Calculated properties

crystal & case & theory & remark & result \\
\hline
O-terminated TiN(111) with 1 ML O on the sites of the next N layer and H on 1/3 of the O atoms & reaction O-H* + MoO2(acac)2 → O-MoO2(acac)* + Hacac (MoO2(acac)2 = bis(acetylacetonato)dioxomolybdenum), surface cell area 1.62 nm², p = 10 Pa & transition-state theory on r2SCAN+rVV10 & this method missed its lab check on sticking probabilities; a structure isn't fully relaxed; includes a rearrangement of the surface; other bonds change too; the path was followed in a higher electronic state & Arrhenius activation energy for reaction from the adsorbed state (250 °C) 1.65 eV; log₁₀ of the Arrhenius prefactor for the surface reaction starting from the adsorbed state, in s⁻¹, at 250 °C 13.0; common logarithm of the forward reaction rate coefficient (per second, from the adsorbed state) at 250 °C -2.9 \\
Ru(0001)-(2×2)-O (0.25 ML, hcp sites) & reaction Ru(EtCp)2 → C14H17Ru* + H* (by C-H scission, on the surface's metal atoms; Ru(EtCp)2 = bis(ethylcyclopentadienyl)ruthenium) at a full inhibitor layer of (dimethylamino)trimethylsilane (bound by SiMe3(NMe2) → SiC3H9* + C2H6N*; 1.1 per nm²), less one molecule per cell,, surface cell area 1.76 nm², p = 10 Pa & transition-state theory on rev-vdW-DF2//r2SCAN+rVV10 & not checked against measurements; with estimated vibrations & Arrhenius activation energy for reaction from the adsorbed state (250 °C) 0.46 eV; common logarithm of the forward reaction rate coefficient (per second, from the adsorbed state) at 250 °C 8.6; log10 of the rate constant of the reverse reaction in s⁻¹ at 250 °C 10.8; log10 of the fraction of impinging molecules that react at 250 °C 0.0 \\
a-HfO2 with an OH site density of 6.7 sites/nm² & reaction O-H* + Hf(MeCp)2Me(OMe) → O-Hf(MeCp)2(OMe)* + CH4 (Hf(MeCp)2Me(OMe) = methoxo(methyl)bis(methylcyclopentadienyl)hafnium) at a full inhibitor layer of ethanol (bound by EtOH + OH* → C2H5O* + H2O; 5.9 per nm²), less one molecule per cell,, surface cell area 1.19 nm², p = 10 Pa & transition-state theory on rev-vdW-DF2//r2SCAN+rVV10 & not checked against measurements; a spectator ligand has slipped on or left its metal; one patch of a glass that a learned potential made; with estimated vibrations & Arrhenius activation energy for reaction from the adsorbed state (250 °C) 2.49 eV; common logarithm of the forward reaction rate coefficient (per second, from the adsorbed state) at 250 °C -13.9; log10 of the rate constant of the reverse reaction in s⁻¹ at 250 °C -3.9; log10 of the fraction of impinging molecules that react at 250 °C -26.0 \\
bare (110) face of tungsten & reaction C4H7O* + H2O → C4H8O + OH* at a full inhibitor layer of butanoic acid (bound by nPrCOOH → C4H7O* + O* + ½ H2; 4.0 per nm²), surface cell area 1.48 nm², p = 10 Pa & transition-state theory on r2SCAN+rVV10 & this method missed its lab check on layers' densities and losses & Arrhenius activation energy for reaction from the adsorbed state (250 °C) 0.34 eV; log₁₀ of the Arrhenius prefactor for the surface reaction starting from the adsorbed state, in s⁻¹, at 250 °C 11.9; common logarithm of the forward reaction rate coefficient (per second, from the adsorbed state) at 250 °C 8.6; log10 of the rate constant of the reverse reaction in s⁻¹ at 250 °C 3.0; Arrhenius-form activation energy for release of the gaseous product from the surface at 250 °C 1.98 eV; log10 of the product desorption prefactor in s⁻¹ (250 °C) 18.8 \\